Computed values

1. AlI$_{3}$O$_{9}$ (P6$_{3}$, hexagonal): r²SCAN+rVV10 magnetization M 0.00 Bohr magnetons per atom
2. zincblende LiI: GGA-PBE formation energy -1.24 eV/atom; vs observed: LiI (cubic, Fm-3m): formation enthalpy = -271 kJ/mol
3. Cs2LiAcBr6 (Fm-3m): r²SCAN+rVV10 density 4.45 g/cm3, energy relative to competing phases 45 meV/atom, E$_{coh}$ 3.70 eV/atom
4. Ba$_{2}$NaO$_{2}$Br (Imm2, orthorhombic): r²SCAN+rVV10 magnetization M 0.00 Bohr magnetons per atom
5. Rb13Fe4O17 (P1): HSE calculated lowest direct bandgap 1.80 eV, density 3.77 g/cm3
6. TaZr$_{2}$Te$_{2}$ (I4/mmm, tetragonal): r²SCAN+rVV10 magnetization M 0.00 Bohr magnetons per atom
7. LuTlOS (P$\bar{3}$m1, trigonal): r²SCAN+rVV10 density 8.65 g/cm3, energy relative to competing phases 35 meV/atom, E$_{coh}$ 5.54 eV/atom
8. H2Cl2O5 (P1): r²SCAN+D4 formation energy -0.24 eV/atom
9. Sc$_{2}$CaO$_{4}$ (Cmcm, orthorhombic): HSE calculated lowest direct bandgap 4.69 eV
10. InAuCs$_{2}$Br$_{6}$ (Fm$\bar{3}$m, cubic): r²SCAN formation energy -1.25 eV/atom
11. Be$_{11}$C$_{4}$N$_{2}$ (R$\bar{3}$m, rhombohedral): HSE calculated lowest direct bandgap 2.73 eV
12. CdS (Cmcm, orthorhombic): GGA-PBE calculated E$_{g}$ 0.58 eV; vs observed: CdS (P63mc): band gap = 2.42 eV (bulk)
13. CaRbSb (P4/nmm, tetragonal): HSE calculated E$_{g}$ 2.15 eV
14. Hg$_{3}$K$_{2}$Ge$_{2}$Te$_{8}$ (C2, monoclinic): r²SCAN+rVV10 density 5.75 g/cm3, E$_{coh}$ 2.53 eV/atom
15. LiCoNiSn (F-43m): r²SCAN density 7.57 g/cm3, energy relative to competing phases 134 meV/atom, E$_{coh}$ 3.66 eV/atom, density of states at the Fermi level 0.26 per eV per atom
16. Fe$_{2}$Cs$_{4}$O$_{3}$Se$_{2}$ (P$\bar{3}$m1, trigonal): r²SCAN+rVV10 largest atom-resolved magnetic moment 3.41 Bohr magnetons, μ$_{0M}$ 0.00 T, energy of the lowest non-ferromagnetic order relative to the ferromagnetic state -424 meV per magnetic atom
17. LaBiOSe2 (P4/nmm): r²SCAN+rVV10 formation energy -1.94 eV/atom
18. Mn$_{2}$UN (P4/nmm, tetragonal): r²SCAN+rVV10 volume per atom 15.0 Å^3/atom
19. RbLaTc2O6 (P4/mmm): r²SCAN calculated lowest direct bandgap 1.73 eV
20. BeNi$_{4}$V (P4/nmm, tetragonal): r²SCAN density 8.04 g/cm3, energy relative to competing phases 12 meV/atom, E$_{coh}$ 4.80 eV/atom, density of states at the Fermi level 0.49 per eV per atom
21. La$_{2}$PH$_{3}$ (P$\bar{3}$m1, trigonal): r²SCANh calculated lowest direct bandgap 2.13 eV, density 5.28 g/cm3, energy relative to competing phases -34 meV/atom
22. Pb$_{4}$AuCs$_{3}$ (P$\bar{4}$m2, tetragonal): HSE calculated lowest direct bandgap 0.79 eV
23. Mn$_{2}$ReH$_{6}$ (Fm$\bar{3}$m, cubic): r²SCAN+rVV10 formation energy 0.01 eV/atom
24. Y2Fe6Be11 (R-3m), no spin: r²SCAN K$_{0}$ 141 GPa
25. Mn$_{2}$B (P4/mmm, tetragonal): r²SCAN largest atom-resolved magnetic moment 3.48 Bohr magnetons, μ$_{0M}$ 2.05 T, magnitude of the spin polarisation of the Fermi-level density of states 23 %, energy of the lowest non-ferromagnetic order relative to the ferromagnetic state 57 meV per magnetic atom
26. RhTi$_{4}$ (I4/m, tetragonal): GGA-PBE formation energy -0.36 eV/atom
27. Sb$_{2}$Te$_{2}$Se (R$\bar{3}$m, rhombohedral): r²SCAN+rVV10 density 6.22 g/cm3, energy relative to competing phases 34 meV/atom, E$_{coh}$ 2.82 eV/atom, density of states at the Fermi level 0.01 per eV per atom
28. L21 InMnCu$_{2}$, transition: Curie: PBE force theorem, mean field Curie temperature T$_{C}$ in the mean-field approximation (force theorem) 713 K
29. HgSrSiS$_{4}$ (Ama2, orthorhombic): r²SCAN+rVV10 formation energy -1.17 eV/atom
30. VCrS$_{4}$ (C2/m, monoclinic): r²SCAN (remark: the magnetic order is undecided) magnetization M 0.50 Bohr magnetons per atom
31. FeTlCs$_{2}$Cl$_{6}$ (Fm$\bar{3}$m, cubic): r²SCAN+rVV10 formation energy -1.71 eV/atom
32. CuCa$_{2}$O$_{2}$Br$_{2}$ (I4/mmm, tetragonal): r²SCAN+rVV10 magnetization M 0.00 Bohr magnetons per atom